Simulation summary

formula; symmetry; functional; result
Hf4Zn2O; C2/m; Eliashberg theory (on r2SCAN's linear response, with PBEsol's spin-orbit correction); "r2SCAN electronic specific heat coefficient γ, including any spin-orbit correction 18.58 mJ/(mol K²); T_c (anisotropic Eliashberg, r2SCAN, any SOC correction included) 3.8 K; electron-phonon coupling parameter λ_el-ph 0.71; T_c (isotropic Migdal–Eliashberg) 3.7 K; r2SCAN pairing gap variation over the Fermi surface, with spin-orbit correction if any 29 %; clean-limit London penetration depth (r2SCAN, with any spin-orbit correction) 66 nm"
Ba3WN3; P6_3/m; r2SCAN; enthalpy of formation -0.9 eV/atom